{"formula": "Ruddlesden-Popper Sr2HfO4", "sg": "I4/mmm", "xc": "DFT-HSE06", "computed direct band gap [eV]": 5.44, "theoretical density [g/cm^3]": 6.51, "energy above the convex hull of competing phases [meV per atom]": 24}
{"formula": "monoclinic Hg₃S₂", "sg": "C2", "xc": "HSE06+D3", "computed direct band gap [eV]": 1.69, "computed band gap including spin-orbit coupling [eV]": 1.40, "theoretical density [g/cm^3]": 9.21, "energy above the convex hull of competing phases [meV per atom]": 29}
{"formula": "monoclinic Tl₂Cu₂SiSe₄", "sg": "C2", "xc": "DFT-HSE06", "computed direct band gap [eV]": 1.21}
{"formula": "CuInP2Se6", "sg": "P-31c", "xc": "DFT-HSE06", "computed direct band gap [eV]": 1.33}
{"formula": "trigonal IrW₂Te₄I₃", "sg": "P312", "xc": "DFT-HSE06", "computed direct band gap [eV]": 1.30}
{"formula": "tetragonal BeB₂S₄", "sg": "P4̄2m", "xc": "HSEsol", "computed direct band gap [eV]": 2.57, "theoretical density [g/cm^3]": 2.79, "energy above the convex hull of competing phases [meV per atom]": 62}
{"formula": "tetragonal CsCuCdTe₂", "sg": "I4̄m2", "xc": "DFT-HSE06", "computed direct band gap [eV]": 2.05}
{"formula": "orthorhombic KHgTaTe₄", "sg": "I222", "xc": "DFT-HSE06", "computed direct band gap [eV]": 2.16}
{"formula": "rhombohedral AcTh₂O₄N", "sg": "R3m", "xc": "DFT-HSE06", "computed direct band gap [eV]": 4.14}
{"formula": "BiGaO3", "sg": "R3c", "xc": "r2SCAN+rVV10", "computed direct band gap [eV]": 3.72}
{"formula": "monoclinic MnSbF₈", "sg": "C2", "xc": "DFT-HSE06", "computed direct band gap [eV]": 4.97, "theoretical density [g/cm^3]": 3.81}
{"formula": "Rb2NbVH6", "sg": "P-3m1", "xc": "DFT-HSE06", "computed direct band gap [eV]": 2.58}
{"formula": "cubic Ba₂MgIrO₆", "sg": "Fm3̄m", "xc": "DFT-r2SCAN", "computed direct band gap [eV]": 0.62}
{"formula": "orthorhombic Ca₃InAs₃", "sg": "Pnma", "xc": "DFT-HSE06", "computed direct band gap [eV]": 1.37}
{"formula": "triclinic NaLuHgF₆", "sg": "P1̄", "xc": "PBE0", "computed direct band gap [eV]": 6.07, "computed band gap including spin-orbit coupling [eV]": 5.87, "theoretical density [g/cm^3]": 7.67, "energy above the convex hull of competing phases [meV per atom]": 4}
{"formula": "LaZrSbO6", "sg": "P6322", "xc": "DFT-HSE06", "computed direct band gap [eV]": 5.45}
{"formula": "orthorhombic C₃S₂", "sg": "Cmce", "xc": "DFT-HSE06", "computed direct band gap [eV]": 2.53}
{"formula": "monoclinic K₆LaSb₃", "sg": "C2/m", "xc": "DFT-HSE06", "computed direct band gap [eV]": 1.74}
{"formula": "Li2MgGeS4", "sg": "Pmn21", "xc": "DFT-HSE06", "computed direct band gap [eV]": 3.91}
{"formula": "orthorhombic Ac₃NS₃", "sg": "Pmmn", "xc": "DFT-HSE06", "computed direct band gap [eV]": 2.33}
{"formula": "monoclinic NiCr₂S₂Cl₄", "sg": "C2/m", "xc": "r2SCAN+rVV10", "computed direct band gap [eV]": 1.58}
{"formula": "rhombohedral K₂Sc₂GeSe₅", "sg": "R3m", "xc": "DFT-HSE06", "computed direct band gap [eV]": 2.47}
{"formula": "CsNaS", "sg": "P4/nmm", "xc": "DFT-HSE06", "computed direct band gap [eV]": 3.60}
{"formula": "SrCa4O5", "sg": "R-3m", "xc": "r2SCAN+U", "computed direct band gap [eV]": 4.31}
{"formula": "triclinic ZrNbI₅", "sg": "P1̄", "xc": "DFT-HSE06", "computed direct band gap [eV]": 1.60}
{"formula": "monoclinic double perovskite Sr₂InNbO₆", "xc": "DFT-HSE06", "computed direct band gap [eV]": 5.44}
{"formula": "monoclinic Li₂CaMgF₆", "sg": "P2₁", "xc": "DFT-HSE06", "computed direct band gap [eV]": 9.81}
{"formula": "cubic Na₃P", "sg": "Fm3̄m", "xc": "DFT-HSE06", "computed direct band gap [eV]": 1.41}
{"formula": "monoclinic Rb₂Ti₂O₅", "sg": "C2/m", "xc": "DFT-PBE", "computed direct band gap [eV]": 3.41}
{"formula": "orthorhombic RbAs", "sg": "P2₁2₁2₁", "xc": "HSEsol", "computed direct band gap [eV]": 1.25, "theoretical density [g/cm^3]": 3.95, "energy above the convex hull of competing phases [meV per atom]": -38}
{"formula": "tetragonal Ag₂PbSiS₄", "sg": "I4̄2m", "xc": "DFT-HSE06", "computed direct band gap [eV]": 1.85}
{"formula": "orthorhombic RbCu₂Br₃", "sg": "Cmcm", "xc": "HSEsol", "computed direct band gap [eV]": 3.25, "theoretical density [g/cm^3]": 4.51, "energy above the convex hull of competing phases [meV per atom]": -9}